Relaxed structures from a DFT study of Ru on Ge's site in Ge4Se3S (P-1)

They can include metastable forms and reference structures, such as a clean host or a free molecule. Learned potentials proposed many of the starting structures, and made any amorphous part.

A periodic cell (Ge31RuS8Se24), relaxed in r2SCAN+rVV10 with forces of up to 0.20 eV/Å left:
64
Lattice="-11.7588 0.0165 -0.0215 3.5389 -2.9523 -10.8487 -3.7098 -11.5476 0.0072" pbc="T T T"
Ru -0.234 -13.234 -10.452
Ge -5.719 -13.496 -9.483
Se -0.136 -10.898 -9.463
Ge -9.375 -10.544 -9.525
Ge -6.895 -7.769 -9.489
Ge -1.062 -7.709 -9.514
Ge 1.349 -4.764 -9.512
Se -2.491 -13.779 -9.446
Ge -3.404 -10.614 -9.384
Ge -4.391 -4.906 -9.387
Se -8.194 -13.907 -9.26
Se -6.923 -5.261 -9.276
Se -5.916 -10.968 -9.177
Se -3.56 -8.08 -9.181
Se -9.422 -8.028 -9.227
Se -1.148 -5.176 -9.201
Se -7.629 -2.183 -7.949
S -8.918 -10.938 -7.166
S -9.944 -5.097 -7.175
S -2.902 -10.997 -7.045
Se -6.519 -8.052 -6.979
Se -0.606 -8.102 -7.025
S -4.007 -5.193 -7.012
Ge -7.57 -4.537 -6.957
Se -1.552 -2.289 -6.993
Ge -9.002 -13.363 -6.943
Ge -2.69 -13.418 -6.889
Ge -12.253 -10.681 -6.932
Ge -9.867 -7.529 -6.76
Ge -6.522 -10.604 -6.723
Ge -3.981 -7.616 -6.681
Ge -1.591 -4.821 -6.704
Ge -9.002 -1.153 -4.164
Ge -7.966 -6.918 -4.101
Ge -5.435 -3.957 -4.146
Ge -3.068 -1.138 -4.092
Ge -10.375 -9.687 -4.033
Ge -4.349 -9.733 -4.009
Ge -2.068 -6.939 -4.019
Ge 0.37 -3.845 -4.004
Se -10.196 -12.237 -3.856
Se -5.421 -6.509 -3.778
Se -11.322 -6.398 -3.774
S -8.973 -3.557 -3.792
S -7.975 -9.322 -3.708
S -3.031 -3.555 -3.744
Se -4.269 -12.206 -3.571
S -2.054 -9.343 -3.47
Se -8.405 -6.457 -1.612
Se -2.493 -6.368 -1.578
Se -5.984 -3.573 -1.649
Se -9.299 -0.76 -1.636
Se -3.586 -0.676 -1.631
Se -10.957 -9.314 -1.503
Se -4.991 -9.274 -1.529
Se -11.863 -3.394 -1.485
Ge -8.494 -3.926 -1.411
Ge -7.549 -9.707 -1.312
Ge -10.928 -6.772 -1.265
Ge -2.631 -3.819 -1.345
Ge -6.079 -1.06 -1.347
Ge -5.003 -6.692 -1.237
Ge -13.444 -9.903 -1.135
Ge 0.036 -0.859 -1.07

A periodic cell (Ge31RuS8Se24, charge +2, atomic moments summing to 1.6 μB), relaxed in r2SCAN+rVV10:
64
Lattice="-11.7588 0.0165 -0.0215 3.5389 -2.9523 -10.8487 -3.7098 -11.5476 0.0072" pbc="T T T"
Ge -6.091 -13.252 -9.674
Ge -7.073 -7.564 -9.652
Ge -1.066 -7.707 -9.593
Ge -3.455 -10.553 -9.507
Ge -9.227 -10.672 -9.421
Ge 1.445 -4.959 -9.418
Ge -4.567 -4.693 -9.409
Se -2.058 -13.982 -9.285
Se 0.09 -11.36 -9.283
Se -9.485 -8.114 -9.264
Se -1.091 -5.177 -9.26
Ru -11.341 -13.796 -9.155
Se -6.008 -10.786 -9.188
Se -3.564 -8.032 -9.236
Se -7.107 -4.839 -9.138
Se -8.657 -13.753 -9.017
S -2.929 -11.024 -7.153
Se -1.7 -2.208 -7.219
Se -0.625 -8.169 -7.097
Se -6.559 -7.847 -7.128
S -4.035 -5.105 -7.083
S -8.887 -10.837 -6.986
S -9.966 -5.273 -7.037
Ge -2.897 -13.412 -6.889
Ge -12.316 -10.682 -6.897
Ge -1.648 -4.733 -6.8
Se -7.682 -2.242 -6.836
Ge -6.512 -10.392 -6.671
Ge -9.889 -7.709 -6.746
Ge -4.018 -7.512 -6.747
Ge -7.657 -4.881 -6.601
Ge -8.875 -13.173 -6.361
Ge -4.381 -9.701 -4.196
Ge -3.097 -1.198 -4.161
Ge -12.777 -12.623 -4.065
Ge -10.295 -9.645 -4.121
Ge -7.924 -6.861 -4.112
Ge -2.032 -6.923 -4.143
Ge -5.419 -3.938 -4.131
Ge 0.435 -3.942 -4.143
Se -4.311 -12.271 -3.933
Se -5.394 -6.469 -3.853
Se -10.233 -12.196 -3.834
S -7.912 -9.278 -3.794
S -1.993 -9.349 -3.823
Se -11.269 -6.471 -3.837
S -3.031 -3.581 -3.812
S -8.949 -3.511 -3.794
Se -4.904 -9.37 -1.701
Se -5.945 -3.57 -1.651
Se -11.853 -3.532 -1.658
Se -3.538 -0.669 -1.701
Se -10.832 -9.299 -1.614
Se -2.47 -6.462 -1.645
Se -8.357 -6.415 -1.639
Se -9.475 -0.635 -1.608
Ge -13.367 -9.626 -1.471
Ge -7.397 -9.688 -1.442
Ge -8.477 -3.866 -1.43
Ge -2.605 -3.919 -1.419
Ge -0.239 -1.02 -1.417
Ge -4.962 -6.853 -1.346
Ge -10.867 -6.76 -1.339
Ge -6.03 -1.06 -1.344

A periodic cell (Ge31RuS8Se24, charge -2), relaxed in r2SCAN+rVV10 with forces of up to 0.22 eV/Å left:
64
Lattice="-11.7588 0.0165 -0.0215 3.5389 -2.9523 -10.8487 -3.7098 -11.5476 0.0072" pbc="T T T"
Ru -0.208 -13.106 -10.463
Ge -5.686 -13.495 -9.473
Ge -9.428 -10.477 -9.528
Ge -6.897 -7.72 -9.532
Ge -1.01 -7.727 -9.524
Ge 1.338 -4.765 -9.528
Se -2.491 -13.759 -9.429
Ge -3.388 -10.63 -9.385
Ge -4.373 -4.869 -9.401
Se -0.152 -10.681 -9.31
Se -6.921 -5.214 -9.265
Se -8.177 -13.889 -9.232
Se -5.904 -10.966 -9.175
Se -3.517 -8.091 -9.2
Se -9.404 -7.937 -9.243
Se -1.16 -5.139 -9.213
Se -11.335 -13.642 -7.938
S -8.902 -10.888 -7.159
S -9.907 -5.044 -7.149
S -2.904 -10.958 -7.039
Se -6.505 -8.03 -7.022
Se -0.607 -7.963 -6.989
S -3.998 -5.2 -7.023
Se -1.555 -2.264 -6.978
Ge -2.686 -13.389 -6.869
Ge -9.008 -13.304 -6.918
Ge -7.549 -4.457 -6.936
Ge -12.258 -10.549 -6.85
Ge -6.517 -10.584 -6.724
Ge -3.968 -7.618 -6.711
Ge -9.843 -7.456 -6.746
Ge -1.578 -4.808 -6.716
Ge -2.073 -7.101 -4.067
Ge -8.024 -6.887 -4.075
Ge -11.353 -4.034 -4.086
Ge -5.437 -3.9 -4.098
Ge -9.103 -1.178 -4.086
Ge -3.043 -1.15 -4.111
Ge -4.399 -9.865 -4.035
Ge -10.468 -9.691 -3.994
Se -10.266 -12.264 -3.902
Se -11.299 -6.64 -3.882
Se -5.463 -6.474 -3.807
S -8.935 -3.613 -3.831
S -3.028 -3.574 -3.752
S -8.032 -9.293 -3.725
Se -4.335 -12.271 -3.511
S -2.102 -9.478 -3.501
Se -11.72 -3.783 -1.661
Se -3.665 -0.651 -1.665
Se -2.529 -6.493 -1.626
Se -8.456 -6.447 -1.603
Se -5.992 -3.534 -1.628
Se -9.375 -0.876 -1.573
Se -11.003 -9.351 -1.498
Se -5.008 -9.253 -1.538
Ge -8.527 -3.905 -1.449
Ge -2.436 -3.947 -1.397
Ge -6.178 -1.006 -1.401
Ge -7.579 -9.698 -1.346
Ge -11.016 -6.721 -1.331
Ge -5.037 -6.709 -1.304
Ge -13.527 -10.049 -1.114
Ge -0.13 -0.782 -0.576

A periodic cell (Ge31RuS8Se24, charge -2, atomic moments summing to 1.5 μB), relaxed in r2SCAN+rVV10:
64
Lattice="-11.7588 0.0165 -0.0215 3.5389 -2.9523 -10.8487 -3.7098 -11.5476 0.0072" pbc="T T T"
Ru -0.301 -13.158 -10.436
Ge -9.398 -10.506 -9.558
Ge -6.901 -7.742 -9.551
Ge -5.685 -13.52 -9.465
Ge -1.037 -7.723 -9.522
Ge 1.297 -4.711 -9.537
Se -2.598 -13.765 -9.353
Se -0.138 -10.777 -9.371
Ge -3.378 -10.645 -9.394
Ge -4.408 -4.891 -9.412
Se -6.945 -5.24 -9.268
Se -8.201 -13.904 -9.248
Se -5.891 -10.983 -9.195
Se -3.531 -8.109 -9.194
Se -9.41 -7.983 -9.243
Se -1.186 -5.176 -9.198
Se -7.671 -2.15 -7.929
S -8.894 -10.923 -7.184
S -9.953 -5.073 -7.179
S -2.904 -10.979 -7.042
Se -6.503 -8.066 -7.031
Se -0.607 -8.04 -7.003
S -4.024 -5.207 -7.029
Se -1.639 -2.286 -6.954
Ge -9.027 -13.342 -6.935
Ge -12.251 -10.625 -6.882
Ge -7.595 -4.505 -6.937
Ge -9.863 -7.49 -6.753
Ge 0.948 -1.865 -6.838
Ge -6.508 -10.614 -6.736
Ge -3.977 -7.626 -6.701
Ge -1.618 -4.827 -6.696
Ge -10.305 -9.665 -4.061
Ge -7.913 -6.89 -4.141
Ge -5.429 -3.894 -4.109
Ge -9.093 -1.104 -4.079
Ge -3.031 -1.117 -4.06
Ge -4.32 -9.787 -3.998
Ge -2.029 -7.083 -4.048
Ge 0.36 -3.969 -4.004
Se -10.239 -12.245 -3.912
Se -11.27 -6.549 -3.861
S -7.856 -9.295 -3.811
Se -5.383 -6.46 -3.823
S -8.986 -3.549 -3.828
S -3.038 -3.539 -3.728
Se -4.28 -12.231 -3.481
S -2.04 -9.421 -3.435
Se -8.352 -6.425 -1.659
Se -10.721 -9.389 -1.601
Se -2.487 -6.448 -1.613
Se -11.792 -3.638 -1.574
Se -6.005 -3.522 -1.638
Se -3.647 -0.612 -1.631
Se -5.021 -9.253 -1.539
Ge -8.526 -3.891 -1.462
Se -9.314 -0.796 -1.548
Ge -7.626 -9.627 -1.403
Ge -2.506 -3.918 -1.355
Ge -6.152 -0.989 -1.407
Ge -10.855 -6.89 -1.348
Ge -4.992 -6.706 -1.299
Ge -13.526 -9.931 -0.895
Ge -0.001 -0.773 -0.796

A periodic cell (Ge31RuS8Se24, charge -1, atomic moments summing to 0.8 μB), relaxed in r2SCAN+rVV10 with forces of up to 0.10 eV/Å left:
64
Lattice="-11.7588 0.0165 -0.0215 3.5389 -2.9523 -10.8487 -3.7098 -11.5476 0.0072" pbc="T T T"
Ru -0.3 -13.25 -10.438
Ge -9.373 -10.549 -9.567
Ge -5.709 -13.526 -9.487
Se -0.133 -10.898 -9.457
Ge -6.904 -7.771 -9.523
Ge -1.065 -7.72 -9.506
Ge 1.293 -4.748 -9.502
Se -2.612 -13.803 -9.363
Ge -3.39 -10.643 -9.396
Ge -4.427 -4.909 -9.402
Se -8.221 -13.912 -9.274
Se -6.959 -5.268 -9.266
Se -5.904 -10.99 -9.208
Se -3.553 -8.107 -9.186
Se -9.424 -8.041 -9.235
Se -1.193 -5.197 -9.184
Se -7.686 -2.193 -7.943
S -8.899 -10.957 -7.199
S -9.973 -5.112 -7.164
S -2.905 -11.012 -7.054
Ge -9.035 -13.374 -6.96
Se -6.516 -8.077 -7.009
Se -0.608 -8.121 -7.016
S -4.047 -5.211 -7.023
Se -1.652 -2.291 -6.974
Ge -12.25 -10.707 -6.925
Ge -7.609 -4.541 -6.945
Ge 0.932 -1.894 -6.853
Ge -9.873 -7.538 -6.753
Ge -6.507 -10.632 -6.749
Ge -3.988 -7.635 -6.688
Ge -1.644 -4.827 -6.692
Ge -12.742 -12.644 -4.109
Ge -10.273 -9.652 -4.059
Ge -7.894 -6.903 -4.138
Ge -5.438 -3.918 -4.124
Ge -3.064 -1.098 -4.067
Ge -4.286 -9.713 -3.991
Ge -2.03 -7.003 -4.017
Ge 0.35 -3.854 -3.993
Se -10.198 -12.227 -3.896
S -7.836 -9.31 -3.79
Se -5.371 -6.476 -3.794
Se -11.286 -6.408 -3.785
S -9 -3.53 -3.811
S -3.047 -3.515 -3.734
Se -4.262 -12.191 -3.547
S -2.02 -9.347 -3.399
Se -8.334 -6.423 -1.656
Se -10.728 -9.37 -1.593
Se -2.47 -6.354 -1.588
Se -6.003 -3.534 -1.641
Se -9.273 -0.76 -1.59
Se -3.61 -0.626 -1.623
Se -4.998 -9.269 -1.53
Se -11.872 -3.385 -1.48
Ge -7.595 -9.634 -1.388
Ge -8.51 -3.897 -1.439
Ge -6.11 -1.006 -1.388
Ge -10.823 -6.886 -1.302
Ge -2.624 -3.817 -1.34
Ge -4.976 -6.698 -1.25
Ge 0.06 -0.806 -1.037
Ge -13.487 -9.894 -0.873

A periodic cell (Ge31RuS8Se24, charge +1, atomic moments summing to 0.8 μB), relaxed in r2SCAN+rVV10 with forces of up to 0.12 eV/Å left:
64
Lattice="-11.7588 0.0165 -0.0215 3.5389 -2.9523 -10.8487 -3.7098 -11.5476 0.0072" pbc="T T T"
Ge -6.088 -13.268 -9.67
Ge -1.062 -7.706 -9.575
Ge -7.058 -7.503 -9.615
Ge -3.441 -10.567 -9.493
Ge -9.255 -10.639 -9.409
Ge 1.448 -4.93 -9.424
Ge -4.587 -4.695 -9.404
Se -2.063 -13.947 -9.321
Se 0.074 -11.295 -9.251
Se -9.479 -8.072 -9.262
Se -1.098 -5.17 -9.274
Ru -11.355 -13.747 -9.22
Se -5.998 -10.8 -9.215
Se -3.564 -8.041 -9.24
Se -8.669 -13.75 -9.052
Se -7.103 -4.836 -9.084
Se -1.694 -2.214 -7.217
S -2.922 -11.022 -7.145
Se -0.635 -8.131 -7.088
Se -6.55 -7.876 -7.1
S -4.033 -5.113 -7.082
S -8.879 -10.826 -6.985
S -9.977 -5.22 -7.044
Ge -2.872 -13.408 -6.916
Se -7.688 -2.25 -6.881
Ge -12.296 -10.654 -6.836
Ge -4.014 -7.524 -6.752
Ge -1.641 -4.738 -6.814
Ge -6.49 -10.419 -6.699
Ge -9.897 -7.642 -6.749
Ge -7.644 -4.808 -6.52
Ge -8.903 -13.179 -6.399
Ge -4.386 -9.707 -4.182
Ge -12.77 -12.631 -4.102
Ge -10.281 -9.672 -4.131
Ge -7.92 -6.906 -4.137
Ge -2.037 -6.926 -4.145
Ge -5.422 -3.964 -4.148
Ge 0.422 -3.949 -4.144
Ge -3.112 -1.195 -4.141
Se -4.315 -12.272 -3.921
Se -11.275 -6.478 -3.852
Se -10.23 -12.219 -3.845
S -7.894 -9.332 -3.783
S -1.998 -9.345 -3.807
Se -5.39 -6.486 -3.846
S -3.036 -3.589 -3.811
S -8.955 -3.528 -3.815
Se -4.901 -9.375 -1.684
Se -5.953 -3.591 -1.664
Se -11.85 -3.536 -1.657
Se -3.537 -0.689 -1.666
Se -10.832 -9.309 -1.617
Se -2.472 -6.471 -1.645
Se -8.362 -6.431 -1.647
Se -9.467 -0.651 -1.635
Ge -13.361 -9.649 -1.454
Ge -7.399 -9.704 -1.431
Ge -8.482 -3.891 -1.444
Ge -2.605 -3.929 -1.414
Ge -0.229 -1.021 -1.406
Ge -4.965 -6.86 -1.335
Ge -10.872 -6.764 -1.346
Ge -6.033 -1.081 -1.341

A periodic cell (Ge31RuS8Se24, charge -4), relaxed in r2SCAN+rVV10 with forces of up to 0.25 eV/Å left:
64
Lattice="-11.7588 0.0165 -0.0215 3.5389 -2.9523 -10.8487 -3.7098 -11.5476 0.0072" pbc="T T T"
Ru -0.301 -13.161 -10.319
Ge -9.434 -10.464 -9.553
Ge -1.012 -7.767 -9.558
Ge -6.917 -7.736 -9.576
Ge -5.625 -13.565 -9.485
Ge 1.239 -4.637 -9.511
Ge -3.369 -10.667 -9.435
Ge -4.439 -4.904 -9.444
Se -5.885 -11.02 -9.253
Se -8.228 -13.934 -9.238
Se -2.711 -13.704 -9.222
Se -0.162 -10.694 -9.245
Se -3.504 -8.117 -9.233
Se -9.41 -7.934 -9.229
Se -6.973 -5.24 -9.23
Se -1.232 -5.177 -9.215
Se -7.73 -2.138 -7.853
S -8.856 -10.965 -7.196
S -2.968 -10.929 -7.053
Se -6.484 -8.1 -7.067
S -4.049 -5.25 -7.052
S -9.962 -5.035 -7.141
Se -0.627 -7.948 -6.999
Se -1.765 -2.266 -6.954
Ge -9.046 -13.369 -6.917
Ge -7.615 -4.494 -6.876
Ge -6.475 -10.659 -6.773
Ge -12.321 -10.532 -6.777
Ge -2.909 -13.358 -6.711
Ge -3.967 -7.669 -6.733
Ge -9.878 -7.44 -6.696
Ge -1.666 -4.829 -6.714
Ge -10.176 -9.682 -4.155
Ge -1.999 -7.161 -4.176
Ge -7.859 -6.869 -4.147
Ge 0.376 -4.055 -4.061
Ge -5.438 -3.849 -4.068
Ge -12.858 -12.598 -3.974
Ge -6.722 -12.619 -4.041
Se -10.236 -12.263 -3.982
Ge -4.258 -9.8 -4.031
Se -11.23 -6.651 -3.952
S -7.722 -9.279 -3.883
S -8.998 -3.55 -3.877
Se -5.358 -6.426 -3.821
S -1.957 -9.442 -3.656
S -3.054 -3.509 -3.719
Se -4.271 -12.246 -3.565
Se -10.551 -9.461 -1.738
Se -2.452 -6.502 -1.664
Se -8.339 -6.388 -1.692
Se -11.735 -3.8 -1.668
Se -6.06 -3.474 -1.627
Se -3.67 -0.564 -1.635
Ge -7.617 -9.578 -1.467
Se -4.94 -9.285 -1.525
Ge -8.604 -3.786 -1.498
Ge -6.241 -0.911 -1.466
Se -9.291 -0.849 -1.498
Ge -10.808 -6.969 -1.432
Ge -2.431 -3.982 -1.377
Ge -4.928 -6.763 -1.313
Ge -0.096 -0.77 -0.489
Ge -13.5 -9.917 -0.445

A periodic cell (Ge31RuS8Se24, charge -3, atomic moments summing to 0.8 μB), relaxed in r2SCAN+rVV10 with forces of up to 0.22 eV/Å left:
64
Lattice="-11.7588 0.0165 -0.0215 3.5389 -2.9523 -10.8487 -3.7098 -11.5476 0.0072" pbc="T T T"
Ru -0.336 -13.2 -10.323
Ge -9.381 -10.476 -9.556
Ge -6.93 -7.747 -9.582
Ge -1.04 -7.74 -9.557
Ge -5.671 -13.544 -9.488
Ge 1.254 -4.658 -9.544
Ge -3.371 -10.662 -9.434
Ge -4.445 -4.915 -9.43
Se -2.728 -13.739 -9.261
Se -0.122 -10.769 -9.324
Se -8.257 -13.929 -9.233
Se -5.889 -11.006 -9.244
Se -3.53 -8.125 -9.219
Se -9.427 -7.961 -9.222
Se -6.976 -5.251 -9.246
Se -1.216 -5.191 -9.217
Se -7.755 -2.162 -7.854
S -8.869 -10.957 -7.185
S -9.989 -5.054 -7.176
S -2.938 -10.962 -7.064
Se -6.497 -8.092 -7.062
Se -0.628 -8.022 -7.023
S -4.054 -5.236 -7.044
Se -1.762 -2.284 -6.957
Ge -9.065 -13.356 -6.908
Ge -7.641 -4.52 -6.9
Ge -12.286 -10.601 -6.833
Ge -6.478 -10.644 -6.767
Ge 0.818 -1.847 -6.763
Ge -3.978 -7.657 -6.72
Ge -9.891 -7.465 -6.712
Ge -1.662 -4.837 -6.713
Ge -2.01 -7.132 -4.159
Ge -10.202 -9.656 -4.127
Ge -7.866 -6.88 -4.148
Ge -5.432 -3.872 -4.087
Ge -12.841 -12.586 -4.016
Se -10.235 -12.234 -3.954
Ge -4.244 -9.79 -4.023
Ge 0.351 -3.985 -4.017
Ge -2.997 -1.096 -4.033
S -7.738 -9.285 -3.86
Se -11.25 -6.569 -3.915
S -9.013 -3.528 -3.861
Se -5.355 -6.443 -3.822
S -3.049 -3.525 -3.72
S -1.959 -9.416 -3.626
Se -4.243 -12.237 -3.474
Se -10.581 -9.43 -1.707
Se -2.447 -6.48 -1.665
Se -8.329 -6.381 -1.689
Se -11.789 -3.682 -1.588
Se -6.045 -3.488 -1.637
Se -3.649 -0.568 -1.632
Ge -7.609 -9.575 -1.454
Se -4.957 -9.291 -1.531
Ge -8.579 -3.814 -1.492
Se -9.25 -0.795 -1.517
Ge -10.806 -6.956 -1.412
Ge -2.492 -3.965 -1.357
Ge -6.178 -0.932 -1.444
Ge -4.928 -6.759 -1.304
Ge -11.68 -0.733 -0.691
Ge -13.498 -9.898 -0.416

A periodic cell (Ge31RuS8Se24), relaxed in r2SCAN+rVV10 with forces of up to 0.13 eV/Å left:
64
Lattice="-11.7588 0.0165 -0.0215 3.5389 -2.9523 -10.8487 -3.7098 -11.5476 0.0072" pbc="T T T"
Ge -6.978 -7.714 -9.578
Ge -5.762 -13.473 -9.516
Ge -4.459 -4.833 -9.473
Ge -1.011 -7.794 -9.35
Ge 1.42 -4.768 -9.39
Se -8.293 -13.832 -9.306
Ge -11.738 -13.161 -9.314
Se -6.994 -5.17 -9.285
Se -5.797 -10.956 -9.223
Ge -9.512 -10.606 -9.239
Ge -3.236 -10.601 -9.241
Se -3.538 -8.066 -9.23
Se -9.488 -8.043 -9.191
Se -1.078 -5.222 -9.166
Se -2.458 -13.755 -9.121
Se -0.092 -10.855 -8.275
Se -6.509 -8.038 -7.085
S -9.894 -5.139 -7.068
S -4.062 -5.145 -7.097
S -8.706 -10.999 -7.019
Se -7.486 -2.347 -6.992
Se -1.701 -2.238 -7.016
S -2.997 -10.839 -6.787
Ge -6.355 -10.569 -6.75
Se -0.692 -7.975 -6.792
Ge -4.006 -7.573 -6.771
Ge -7.479 -4.859 -6.781
Ge -4.952 -1.885 -6.809
Ge -9.927 -7.535 -6.705
Ge -1.679 -4.78 -6.692
Ge -2.91 -13.258 -6.631
Ru -12.604 -10.283 -5.84
Ge -12.517 -12.461 -4.361
Ge -10.463 -9.949 -4.359
Ge -4.453 -9.791 -4.342
Ge -8.024 -6.924 -4.259
Ge -2.05 -6.835 -4.273
Ge -5.475 -3.984 -4.17
Ge 0.409 -3.846 -4.195
Ge -3.116 -1.197 -4.186
S -8.079 -9.354 -3.973
S -2.017 -9.331 -3.997
S -8.968 -3.362 -3.962
Se -4.319 -12.301 -3.856
Se -5.474 -6.52 -3.899
Se -11.301 -6.393 -3.888
Se -10.076 -12.349 -3.821
S -3.078 -3.599 -3.817
Se -10.868 -9.335 -1.908
Se -9.437 -0.596 -1.892
Se -4.973 -9.374 -1.799
Se -8.431 -6.372 -1.75
Se -2.539 -6.497 -1.71
Se -5.981 -3.623 -1.67
Se -11.859 -3.55 -1.697
Se -3.536 -0.668 -1.677
Ge -13.336 -9.653 -1.597
Ge -7.503 -9.673 -1.581
Ge -8.535 -3.821 -1.565
Ge -2.633 -3.956 -1.45
Ge -5.051 -6.865 -1.419
Ge -10.91 -6.814 -1.42
Ge -0.158 -1.022 -1.374
Ge -6.011 -1.105 -1.293

A periodic cell (Ge31RuS8Se24, charge +2, atomic moments summing to 1.6 μB), relaxed in r2SCAN+rVV10 with forces of up to 0.29 eV/Å left:
64
Lattice="-11.7588 0.0165 -0.0215 3.5389 -2.9523 -10.8487 -3.7098 -11.5476 0.0072" pbc="T T T"
Ge -11.855 -13.498 -9.808
Ge -9.34 -10.452 -9.687
Ge -6.954 -7.522 -9.587
Se -0.134 -10.908 -9.453
Ge -5.824 -13.383 -9.435
Ge -1.037 -7.8 -9.363
Ge 1.365 -4.918 -9.437
Ge -4.511 -4.73 -9.395
Se -2.506 -13.922 -9.265
Se -9.451 -7.972 -9.291
Se -8.318 -13.742 -9.179
Ge -3.394 -10.604 -9.212
Se -3.514 -8.114 -9.103
Se -1.124 -5.301 -9.129
Se -7.062 -4.993 -9.126
Se -5.913 -10.878 -8.973
Se -11.372 -13.485 -7.212
S -9.304 -10.855 -7.209
Ru -11.887 -10.895 -7.124
S -9.989 -5.214 -7.06
S -2.47 -11.104 -6.986
Se -6.569 -7.853 -7.041
S -4.045 -5.101 -7.03
Se -1.619 -2.25 -6.975
Se -0.481 -8.442 -6.948
Ge -8.885 -13.212 -6.737
Ge -9.8 -7.655 -6.74
Ge 0.941 -1.958 -6.728
Ge -4.022 -7.492 -6.601
Ge -1.652 -4.784 -6.645
Ge -7.697 -4.665 -6.639
Ge -6.744 -10.315 -6.536
Ge -4.31 -9.771 -4.132
Ge -10.313 -9.698 -4.074
Ge -2.026 -6.981 -4.104
Ge -7.975 -6.874 -4.14
Ge -11.322 -3.957 -4.135
Ge -5.453 -3.899 -4.127
Ge -9.016 -1.129 -4.101
Ge -3.107 -1.15 -4.14
Se -5.434 -6.472 -3.913
Se -10.191 -12.257 -3.828
Se -4.284 -12.292 -3.796
S -7.918 -9.3 -3.839
Se -11.283 -6.519 -3.806
S -3.056 -3.557 -3.797
S -8.931 -3.546 -3.812
S -1.954 -9.379 -3.727
Se -4.923 -9.331 -1.695
Se -10.742 -9.358 -1.587
Se -8.353 -6.44 -1.62
Se -2.522 -6.433 -1.637
Se -11.847 -3.568 -1.628
Se -5.955 -3.583 -1.617
Se -9.399 -0.7 -1.604
Se -3.558 -0.655 -1.645
Ge -13.26 -9.719 -1.382
Ge -7.434 -9.676 -1.447
Ge -5.055 -6.774 -1.431
Ge -8.474 -3.901 -1.426
Ge -2.629 -3.892 -1.421
Ge -10.835 -6.839 -1.318
Ge -0.133 -1.067 -1.315
Ge -6.044 -1.048 -1.327

A periodic cell (Ge31RuS8Se24, charge -2), relaxed in r2SCAN+rVV10 with forces of up to 0.17 eV/Å left:
64
Lattice="-11.7588 0.0165 -0.0215 3.5389 -2.9523 -10.8487 -3.7098 -11.5476 0.0072" pbc="T T T"
Ge -6.959 -7.7 -9.565
Ge -5.757 -13.444 -9.503
Ge -4.452 -4.823 -9.472
Ge -0.981 -7.624 -9.408
Ge 1.43 -4.676 -9.41
Se -8.293 -13.827 -9.284
Ge -11.741 -13.078 -9.302
Se -6.986 -5.153 -9.267
Se -5.786 -10.919 -9.196
Ge -9.516 -10.566 -9.228
Ge -3.202 -10.578 -9.19
Se -9.46 -8.013 -9.171
Se -3.496 -8.033 -9.206
Se -1.096 -5.042 -9.244
Se -2.442 -13.696 -9.113
Se -0.084 -10.764 -8.247
Se -6.489 -8.026 -7.075
S -9.868 -5.055 -7.069
S -4.01 -5.149 -7.092
S -8.686 -10.986 -7.017
Se -7.479 -2.303 -6.984
Se -1.735 -2.196 -7.01
Se -0.687 -7.727 -6.914
S -3.001 -10.812 -6.76
Ge -3.984 -7.566 -6.752
Ge -7.468 -4.816 -6.758
Ge -4.921 -1.859 -6.778
Ge -6.328 -10.561 -6.727
Ge -9.972 -7.452 -6.686
Ge -1.615 -4.799 -6.719
Ge -2.947 -13.256 -6.563
Ru -12.573 -10.163 -5.783
Ge -12.644 -12.333 -4.773
Ge -10.545 -10.049 -4.332
Ge -4.483 -9.768 -4.283
Ge -2.09 -6.846 -4.157
Ge -11.12 -3.984 -4.186
Ge -8.118 -6.879 -4.122
Ge -5.506 -3.964 -4.125
Ge -3.189 -1.154 -4.129
S -8.127 -9.37 -3.952
S -2.039 -9.294 -3.963
Se -10.116 -12.42 -3.859
Se -5.522 -6.502 -3.881
Se -4.374 -12.273 -3.838
Se -11.333 -6.523 -3.804
S -8.799 -3.902 -3.846
S -3.085 -3.569 -3.808
Se -9.462 -0.632 -1.945
Se -10.909 -9.454 -1.837
Se -5.015 -9.355 -1.75
Se -11.817 -3.573 -1.704
Ge -7.572 -9.681 -1.596
Se -8.397 -6.614 -1.564
Se -2.562 -6.458 -1.65
Se -5.963 -3.658 -1.631
Se -3.576 -0.689 -1.637
Ge -13.377 -9.752 -1.538
Ge -8.526 -4.02 -1.54
Ge -2.599 -3.892 -1.459
Ge -5.09 -6.838 -1.409
Ge -6.087 -1.115 -1.356
Ge -0.106 -1.046 -1.368
Ge -10.906 -6.955 -1.328
